Computed values

| Formula | System | Theory | Remark | E_ads before reaction (negative = bound) [eV] | ΔE from infinitely separated reactants to infinitely separated products [eV] | Energy of the separated products relative to the separated reactants for the best site identified [eV] | Reaction energy ΔE from non-interacting reactants to adsorbed products, desorption not included [eV] | Energy cost of releasing the product molecule from the surface into the gas phase [eV] |
|---|---|---|---|---|---|---|---|---|
| α-cristobalite SiO2(101) with a single-silanol surface concentration of 4.9 × 10¹⁴ cm⁻² | reaction Ge-O-H* + SiH(NMe2)3 → Ge-O-SiH(NMe2)2* + HNMe2 (next cycle's ligand exchange; following O-H* + GeCl4 → O-GeCl3* + HCl and then O-GeCl3* + H2O → O-GeCl2(OH)* + HCl and then O-GeCl2(OH)* + H2O → O-GeCl(OH)2* + HCl and then O-GeCl(OH)2* + H2O → O-Ge(OH)3* + HCl; the grafted Ge is bonded to one O of the surface), in-plane supercell area of 1.63 nm² | rev-vdW-DF2//r2SCAN+rVV10 | not checked against measurements | -1.13 | -0.97 | -1.10 | -1.47 | 0.50 |